Calculated properties

crystal	symmetry	theory	result
Mg4SnSeS2Te2	Pm	DFT (r2SCAN)	density 4.460 g/cm³; mean distance to the nearest neighbour 2.749 Å; lattice constant a 6.893 Å; lattice constant b 3.991 Å; lattice constant c 16.79 Å; β of the conventional cell 98.02 °
Li2CuAs	Cmcm	DFT-PBEsol	density 4.069 g/cm³; mean distance to the nearest neighbour 2.487 Å; lattice constant a 7.655 Å; lattice constant b 6.630 Å; lattice constant c 4.900 Å; mean distance from Li to its 15 nearest neighbours 2.986 Å